MACE-MPA-0 (machine-learned potential) gives ThIrIn (P-62m, #189) (remark: without LO-TO splitting) a top optical phonon of 170 cm-1.